crystal, space group, theory, remark, energy of mixing from Zn4SeTe2S and Hg4SeTe2S in the Cm structure [meV/atom]
ordered Zn0.5Hg0.5Se0.25Te0.5S0.25, "P1, #1", HSE06, doubtful: it includes the strain energy of another functional's geometry, 4.945
ordered Zn0.125Hg0.875Se0.25Te0.5S0.25, "P1, #1", HSE06, doubtful: it includes the strain energy of another functional's geometry, 5.271